Calculated properties

When CsAgPuCl5 (cesium silver plutonium chloride) (space group #15) is calculated with r2SCAN+rVV10 shifted to the HSE06 gap, the photon energy at which the direct absorption coefficient reaches 1 μm⁻¹ is 3.58 eV, the calculated offset of the absorption onset above the band gap is 0.13 eV, the photon energy at which the direct absorption coefficient reaches 10 μm⁻¹ is 6.01 eV, the α_direct at λ = 589 nm is 0.00 per μm and the ideal solar cell efficiency for a 0.5 μm thick absorber with direct absorption only is 0.7 %. When Ti6Co5Ir (space group Immm) is calculated with DFT (r2SCAN), the average volume of titanium atoms by Bader partitioning is 9.7 Å³, the average volume of cobalt atoms by Bader partitioning is 16.5 Å³ and the average volume of iridium atoms by Bader partitioning is 23.2 Å³. When La3Rh4Zn7 (space group C2/m) is calculated with DFT (r2SCAN), the Rh–Zn nearest-neighbor distance is 2.49 Å, the dNN(Zn–Zn) is 2.62 Å and the La–Rh nearest-neighbor distance is 2.85 Å. When FrH2Cl3 (space group #15) is calculated with r2SCAN+rVV10, the me* at 10° from a is 0.36 mₑ, the me* along b is 0.38 mₑ and the electron effective mass at 10° from the normal to the ab plane is 0.42 mₑ. When C12H13N3O (space group #2) is calculated with r2SCAN+rVV10, the band gap pressure coefficient is -90.9 meV/GPa, the calculated volumetric deformation potential of the energy gap is 1.07 eV, the calculated rate of change of the minimum vertical gap with the natural logarithm of volume is 0.83 eV and the bulk modulus under hydrostatic loading is 11.8 GPa. We ran DFT (r2SCAN) on the Ce-Co-Ga compound CeCoGa5 (space group #123) and found that its 5d-projected electron count per Ce site in the occupied bands is 2.8, its occupied Ce 5d band centre relative to EF is -2.87 eV, its 4f-projected electron count per Ce site in the occupied bands is 1.1, its occupied Ce 4f band centre relative to EF is -0.47 eV, its 3d-projected electron count per Co site in the occupied bands is 8.0 and its occupied Co 3d band centre relative to EF is -1.69 eV. When Ag2FeNpO6 (silver iron neptunium oxide) (space group #12) is calculated with r2SCAN+U, the absolute local spin moment on Fe including SOC is 3.96 Bohr magnetons. When Cu4AuAl (space group C2/m) is calculated with DFT (r2SCAN), the shear elastic modulus is 41.4 GPa, the tensile modulus is 114 GPa, the Poisson's ratio (μ) is 0.38, the crystal density is 10.2 g/cm³, the bulk modulus under hydrostatic loading is 154 GPa and the universal anisotropy is 3.1. We ran DFT (r2SCAN) on Y2Se3O9 (space group #2) and found that its 4d-projected electron count per Y site in the occupied bands is 1.1, its centroid of the occupied Y 4d PDOS (E_VBM = 0) is -3.15 eV, its 4p-projected electron count per Se site in the occupied bands is 2.1, its centroid of the occupied Se 4p PDOS (E_VBM = 0) is -4.67 eV, its 2p-projected electron count per O site in the occupied bands is 4.9 and its centroid of the occupied O 2p PDOS (E_VBM = 0) is -2.45 eV. When Sc2TiSnN (space group P4/mmm) is calculated with DFT (r2SCAN), the Sc-3d N(EF) per eV per Sc atom is 0.50, the Ti-3d N(EF) per eV per Ti atom is 0.85, the Sn-5s N(EF) per eV per Sn atom is 0.009, the Sn-5p N(EF) per eV per Sn atom is 0.098 and the N-2p N(EF) per eV per N atom is 0.061. We ran hybrid DFT (HSE06) on Ca2YPaSb4 (calcium yttrium protactinium antimonide) (space group #10) and found that its calculated Eg is 0.41 eV. When FeBiSrBaO6 (space group #216) is calculated with DFT (r2SCAN), the mean local plus induced spin moment per Fe atom is 4.74 Bohr magnetons. We ran r2SCAN+U on Cu2CoCrO4 (copper cobalt chromium oxide) (space group #164) and found that its in-plane (ab) hole effective mass is 3.2 mₑ. We ran DFT (r2SCAN) on the Zn-Ga-Al compound Zn7Ga4Al (space group #164) and found that its density of states at the Fermi energy is 0.27 per eV per atom. When Sr2MgPt4Ge3 (strontium magnesium platinum germanide) (space group #115) is calculated with DFT (r2SCAN), the real permittivity ε′ at 633 nm is -7.0 and the imaginary part of the relative permittivity at 633 nm is 11. We ran r2SCAN+U shifted to the HSE06 gap on NiTiTeO6 (space group P-31c) and found that its n(0) is 2.11, its ε_inf is 4.45, its refractive index at 589 nm is 2.17, its optical birefringence (λ → ∞) is 0.152, its birefringence value (Δn) at λ = 589 nm is 0.165 and its Abbe number (νd) is 24. We ran DFT (r2SCAN) on the La-Co-Ir-Au compound La6CoIrAu2 (space group #14) and found that its density of states at the Fermi energy is 0.99 per eV per atom. When the Zr-Co-Rh compound Zr6CoRh (space group #139) is calculated with DFT (r2SCAN), the magnetic polarization J is 0.098 T and the spin polarization ratio at the Fermi level is -17 %. We ran r2SCAN+rVV10 shifted to the HSE06 gap on C16H14Br2N2 (space group #14) and found that its refractive index along the b axis at 589 nm is 1.64, its n (λ = 589 nm, E at 45° to c) is 1.83 and its refractive index at 589 nm in a direction 38° from the a axis is 2.27. When PaBa2Se2S2 (space group #139) is calculated with r2SCAN+rVV10, the net magnetic moment μ is 0.00 μ_B/atom. We ran DFT (r2SCAN) on the Ca-Mn-Pt-Ga compound Ca2MnPt4Ga3 (space group #115) and found that its average volume of calcium atoms by Bader partitioning is 13.5 Å³, its average volume of manganese atoms by Bader partitioning is 13.0 Å³, its average volume of platinum atoms by Bader partitioning is 25.5 Å³ and its average volume of gallium atoms by Bader partitioning is 14.8 Å³. When Rb2UPuSe4 (rubidium uranium plutonium selenide) (space group #10) is calculated with r2SCAN+rVV10, the current spin polarisation P is 100 %. When osmium-189 Mössbauer spectra of NaCd2OsO6 (sodium cadmium osmium oxide) (space group #14) is calculated with DFT (r2SCAN), the Os isomer shift relative to a ¹⁸⁹Ir source is -1.90 mm/s. We ran DFT (r2SCAN) on Y3Au7Ge4 (yttrium gold germanide) (space group #12) and found that its Drude plasma energy ħΩ_p is 3.44 eV, its vF,rms is 5.93 ×10⁵ m/s, its λ × ρ0 is 26.1 ×10⁻¹⁶ Ω m², its ωp,min is 2.87 eV, its largest intraband plasma frequency is 4.15 eV and its ρλ product along the best axis is 18.4 ×10⁻¹⁶ Ω m².